{"compound": "VCrFeGe", "space_group": "F-43m", "method": "r2SCAN+SOC", "spin magnetization μ₀M [T]": 0.24}
{"compound": "ZrTi5Zn6", "space_group": "Immm", "method": "r2SCAN", "logarithmic derivative of the magnetic moment with respect to volume": 12.2, "bulk modulus under hydrostatic loading [GPa]": 112}